Simulation summary

crystal	system	theory	remark	intrinsic-atomic-orbital (IAO) charge of N (ground state) [e]
SiO2 on Si3N4	N atom (bonded to 3 Si at 1.75 to 1.90 Å; 3.2 Å from the defect's centre; 3.1 Å into the amorphous Si3N4 from the interface) at an O vacancy (charge 0; 0.3 Å into the amorphous Si3N4 from the interface) in a stack	HSE06 hybrid DFT	one small model of the interface	-1.07
Si3N4 on polar GaN surfaces	N atom (bonded to 2 Si at 1.72 Å and 1 Ga at 1.90 Å; 2.8 Å from the defect's centre; 1.2 Å into the amorphous Si3N4 from the interface at the Ga face (0001) of GaN) at an N dangling bond (backed by two Si and one Ga) (charge 0; spin moment 1 μB; 1.3 Å into the amorphous Si3N4 from the interface at the Ga face (0001) of GaN) in a stack	HSE06 hybrid DFT	one small model of the interface; the carrier is trapped on other atoms nearby	-1.05
Al2O3/GaN(0001)	N atom (bonded to 1 N at 1.52 Å and 3 Ga at 2.02 to 2.10 Å; 1.6 Å from the defect's centre; 6.4 Å into the GaN from the interface at the N face (000-1) of GaN) at a Ga vacancy (charge +3; 6.1 Å into the GaN from the interface at the Ga face (0001) of GaN) in a stack	HSE06 hybrid DFT	one small model of the interface; the glass has partly ordered; atoms move off their sites	-0.55
bilayer of a-HfO2 on top of a-InGa3Zn2O8	added N atom (bonded to 2 Ga at 1.90 to 1.99 Å, 1 Zn at 1.95 Å and 1 Hf at 2.39 Å; 0.7 Å into the amorphous InGa3Zn2O8 from the interface) at an O vacancy with 2 N in place of 2 O beside it (charge 0; 0.2 Å into the amorphous InGa3Zn2O8 from the interface) in a stack	HSE06 hybrid DFT	one small model of the interface; includes a wider rearrangement of the stack; atoms move off their sites	-1.12
SiO2 on polar GaN surfaces	N atom (bonded to 1 Si at 1.77 Å and 3 Ga at 1.94 to 2.00 Å; bonded to the added Si; 1.5 Å into the GaN from the interface at the Ga face (0001) of GaN) at a Ga dangling bond (backed by three N) with Si in place of the Ga (charge +1; spin moment 1 μB; 0.8 Å into the GaN from the interface at the Ga face (0001) of GaN) in a stack	HSE06 hybrid DFT	one small model of the interface	-0.92